Calculated properties

anatase TiO2, interstitial Mg, in the lowest form on its migration path
functional: hybrid DFT (HSE06)
remark: not checked against measurements
lowest eigenvalue of the elastic dipole tensor in charge state +2, with the Fermi level at the VBM (positive for lattice expansion): 6.0 eV
elastic dipole tensor, middle principal component, q = +2, EF at VBM, positive if the defect expands the lattice: 10.1 eV
P1 in the +2 charge state for EF = Ev (elastic dipole principal values ordered P1 ≥ P2 ≥ P3, positive for dilatation of the crystal): 17.9 eV

wurtzite ZnO co-doped with Li (4.17% of cation sites) and Ga (4.17% of cation sites), stress-free, one quasi-random Zn44Li2Ga2O48 cell
functional: DFT (PBEsol)
remark: the same calculation in HSE06 missed its lab check
computed Eg (counting any defect levels): 0.74 eV

amorphous 10:1:1 indium-gallium-zinc oxide, O atom (bonded to 2 In, 1 Ga and 1 Zn; 3.90 Å from the defect) at interstitial H (charge +1; as a hydroxyl; nearest metals In at 2.5 Å, In at 2.6 Å, In at 2.7 Å, In at 2.9 Å and In at 3.1 Å)
functional: DFT (r2SCAN)
remark: not checked against measurements; a learned potential made the glass; includes a lasting rearrangement of the glass; without the cell's charged background, about 0.2 eV higher per unit of positive charge; with the core hole its sign may differ
ΔEB(O 1s, initial state) with respect to the pristine-film O average: 0.13 eV
initial-state O 1s core-level binding energy shift relative to the same atom in the defect-free structure: -0.18 eV

CH3CCH* → CH2CCH* + H* on N/Ti-terminated TiN(100)
functional: harmonic transition-state theory on optB88-vdW//rev-vdW-DF2
remark: the same calculation in rev-vdW-DF2 missed its lab check on barriers
decadic logarithm of the forward rate coefficient in s⁻¹ at 200 °C: 3.9
decadic logarithm of the forward rate coefficient in s⁻¹ at 300 °C: 5.6
decadic logarithm of the forward rate coefficient in s⁻¹ at 400 °C: 6.8
log10 kb (s⁻¹ per site, unit coverages) at 300 °C: 3.4
common logarithm of the reaction probability per molecule striking the surface from the gas at 300 °C: -6.7

Si, interstitial Ti, in the lowest form on its migration path
functional: DFT (r2SCAN)
remark: this method missed its lab check
relaxation volume in charge state +1 with the Fermi level at the valence band maximum: 8.7 Å³
relaxation volume in charge state +1 with the Fermi level at the conduction band minimum: 5.9 Å³

freestanding Hf0.5Zr0.5O2 membrane with (-101) faces and 8 cation layers, derived from the monoclinic P21/c polymorph, Hf and Zr in alternate planes, with 1 × (O replaced by 2 F) on each face per 35 Å² cell
functional: r²SCAN+rVV10
remark: not checked against measurements
average bond length in cation layer 1 from the surface (averaged over both surfaces): 2.075 Å
average bond length in cation layer 2 from the surface (averaged over both surfaces): 2.134 Å
average bond length in cation layer 3 from the surface (averaged over both surfaces): 2.135 Å
average bond length in cation layer 4 from the surface (averaged over both surfaces): 2.134 Å

a-InGaZnO4 cooled at a rate of 3 × 10¹² K/s, O atom (bonded to 1 In, 2 Ga and 1 Zn at 1.91 to 2.23 Å), defect-free, quenched sample 1
functional: HSE06 on r²SCAN geometries
remark: such values missed their lab check; a learned potential made the glass
¹⁷O C_Q: -2.95 MHz

isolated neutral Tc–Pb atom pair, lowest electronic state found
functional: scalar-relativistic r²SCAN
energy spacing of the two most stable electronic configurations identified at an interatomic distance of 0.4 Å: 0.29 eV
energy spacing of the two most stable electronic configurations identified at an interatomic distance of 0.45 Å: 0.03 eV
energy spacing of the two most stable electronic configurations identified at an interatomic distance of 1.2 Å: 0.97 eV
energy spacing of the two most stable electronic configurations identified at an interatomic distance of 1.5 Å: 0.16 eV
energy spacing of the two most stable electronic configurations identified at an interatomic distance of 1.6 Å: 0.22 eV
energy spacing of the two most stable electronic configurations identified at an interatomic distance of 1.8 Å: 0.01 eV

the aqueous cleavage of the Si-N bond of SiF3-NHSiH3 (a cluster model of silicon nitride) by OH⁻ with N(CH3)4⁺, 3 further explicit waters, etchant at 1 mol/L, its parts already together, associative path
functional: ωB97M-V/SMD//B3LYP-D4
remark: this method missed its lab check; the change with temperature is unreliable; ωB97M-V's Si-N barriers are far below those from measured etch rates
overall free-energy barrier ΔG‡ (80 °C, largest climb from the reactants or any earlier minimum): 64.2 kJ mol⁻¹
base-10 logarithm of the per-bond Eyring rate in s⁻¹ at 80 °C and a pre-associated etchant concentration of 1 mol L⁻¹: 3.4

Ruddlesden-Popper Sr3Ti2O7, (001) film at -0.5% biaxial strain, space group I4/mmm
functional: HSE06 on r²SCAN+rVV10 geometries
remark: not checked against measurements
computed Eg: 3.51 eV

Ni in Fm-3m, interstitial F diffusion, ferromagnetic, at the highest saddle for diffusion in three dimensions, F next to 6 Ni
functional: RPBE
lower local-mode energy ħω_⊥ of fluorine transverse to the path (frozen host): 47 meV
energy ħω of the higher of the two F modes transverse to the diffusion path (frozen lattice): 48 meV

beta-Si3N4 in P63/m, Er on Si's site
functional: r²SCAN with HSE06 band edges
remark: this method missed its lab check on levels
ZPL position for electron capture by a center of charge 0: 4.96 eV
relaxation energy for electron capture in charge state 0: 2.16 eV
luminescence band width at 300 K for capture of an electron by the defect with charge 0: 0.94 eV

bare W(110) slab, reaction [C2H5S]* + Hf(NMe2)4 → NMe2* + [C2H5S]Hf(NMe2)3 (Hf(NMe2)4 = tetrakis(dimethylamido)hafnium) at a full inhibitor layer of ethanethiol (bound by EtSH → C2H5S* + ½ H2; 6.1 per nm²), less one molecule per cell,, 1.48 nm² cell, gas at 10 Pa
functional: transition-state theory on r²SCAN+rVV10
remark: not checked against measurements; from a constrained structure, not a true saddle; the final products' energy is unknown; with estimated vibrations
log10 of the net turnover frequency in s⁻¹ at 150 °C, neglecting competing reactions: -21.8
log10 of the net turnover frequency in s⁻¹ at 250 °C, neglecting competing reactions: -18.9
log10 of the net turnover frequency in s⁻¹ at 350 °C, neglecting competing reactions: -17.0

CH2CHCH2* → CH2CHCH* + H* on Co(0001)
functional: rev-vdW-DF2
remark: not checked against measurements
reaction energy with each species adsorbed separately: 0.00 eV

commensurately strained Al0.25Ga0.75N on (0001) GaN, N atom (bonded to 1 Al at 1.90 Å and 3 Ga at 1.95 Å; 0.9 Å into the GaN from the interface at the N face (000-1) of GaN) in a stack
functional: HSE06 ΔSCF
remark: atoms' shifts narrowly missed their lab check; one small model of the interface; the alloy is an ordered stand-in
EB − ⟨EB⟩ for N 1s (average taken inside the GaN): -0.12 eV

amorphous Ga-Zn oxide (Ga:Zn = 1:5), O atom (bonded to 1 Ga and 2 Zn; 2.80 Å from the defect) at an O vacancy holding one H (charge +1; as H on metal; the missing O was bonded to 4 Zn; nearest metals Zn at 1.7 Å, Zn at 2.1 Å, Zn at 2.7 Å, Zn at 2.7 Å and Ga at 3.2 Å)
functional: LAK on r²SCAN geometries
remark: such values missed their lab check; a learned potential made the glass
¹⁷O C_Q: -2.99 MHz

aqueous conversion of [RuF4(OH)(H2O)]⁻ (octahedral, triplet) to [RuF4(OH)(H2O)]⁻ (octahedral, singlet)
functional: PBE0-D3(BJ)/SMD//B3LYP-D4 with no outer waters
remark: not checked against measurements
standard ΔG at 25 °C: 85.1 kJ mol⁻¹

SrHfO3 (perovskite, 8 f.u. cell, 1 Mg in place of Sr), stress-free, space group Pm, pseudocubic axes a ≤ b ≤ c, single domain at 0 K and fixed strain
functional: DFT-LDA
remark: not checked against measurements
εr along b between E = −1 and +1 MV/cm: 25.8
P(1 MV/cm) − P(0) along b: 2.19 μC cm⁻²
energy stored per unit volume in a 1 MV/cm field parallel to b: 1.10 J/cm³

amorphous In-Ga-Zn oxide (In:Ga:Zn = 1:1:4), In atom (neighbours O at 2.08, 2.13, 2.13, 2.20 and 2.21 Å; nearest metal Zn at 3.03 Å; 3.76 Å from the defect) at interstitial H (charge 0; as H on metal; nearest metals Zn at 1.7 Å, Zn at 1.7 Å, Zn at 3.3 Å, Ga at 3.4 Å and In at 3.5 Å)
functional: DFT (r2SCAN)
remark: a learned potential made the glass; the structure isn't a minimum in HSE06; this method's Ga and In couplings were 30 to 70% too small in two measured radicals; the isotropic part lacks core polarization; this form is never the stable one in HSE06
isotropic hyperfine constant A_iso of ¹¹⁵In: -52.9 MHz
smallest-magnitude eigenvalue of the In-115 hyperfine matrix: -52.3 MHz
intermediate-magnitude principal value of the ¹¹⁵In hyperfine tensor: -52.7 MHz
¹¹⁵In A-tensor principal value (largest by absolute value): -53.8 MHz

gaseous InMe2(NMe2), name: (dimethylamido)dimethylindium
functional: ωB97M-V//ωB97X-D3(BJ)
energy change of the cation on relaxation from the neutral geometry: -0.50 eV

amorphous Al2O3 with 7.2 OH per nm², reaction O-H* + Ru(EtCp)(NC4H4) → O-Ru(EtCp)* + pyrrole (Ru(EtCp)(NC4H4) = (ethylcyclopentadienyl)(pyrrolyl)ruthenium), 1.11 nm² cell, gas at 10 Pa
functional: transition-state theory on rev-vdW-DF2//r²SCAN+rVV10
remark: this method missed its lab check on sticking probabilities; a lower path may exist; one patch of a glass that a learned potential made; the slab has a lower form
log10 of the net turnover frequency in s⁻¹ at 150 °C, neglecting competing reactions: -7.4
log10 of the net turnover frequency in s⁻¹ at 250 °C, neglecting competing reactions: -3.4
log10 of the net turnover frequency in s⁻¹ at 350 °C, neglecting competing reactions: -1.7
log10 of the net turnover frequency in s⁻¹ at 450 °C, neglecting competing reactions: -1.6

monoclinic HfO2, Hf vacancy neighboring a Si-on-Hf substitution, charge -3, spin 1/2, about C1 symmetry, nucleus: Hf with 7 O at 2.03 to 2.23 Å, 2.11 Å from the atom with the most spin
functional: hybrid DFT (HSE06)
atomic spin population (Voronoi partitioning): -0.014 electrons
atomic s spin population ρs (PAW sphere): -0.001 electrons
p-orbital spin population in the atom's PAW sphere: -0.001 electrons
atomic d spin population ρd (PAW sphere): -0.014 electrons

splitting of chemisorbed SiHBr3 into adsorbed SiHBr2 and a bromine adatom on Si-terminated WSi2(112) with the tetragonal structure
functional: r²SCAN+rVV10//rev-vdW-DF2
remark: the same calculation in rev-vdW-DF2 missed its lab check
activation energy from the adsorbed reactant: 0.41 eV
transition-state energy referenced to the vapour-phase reactant: -0.11 eV

an extra Na atom in amorphous TiSi2O6, charge +1, Fermi level at mid-gap, mean over cells' lowest sites
functional: PBEsol on r²SCAN geometries
remark: not checked against measurements; a learned potential made the glass
incorporation energy with respect to bulk Na: -2.79 eV
dissolution energy with respect to a free Na atom: -3.94 eV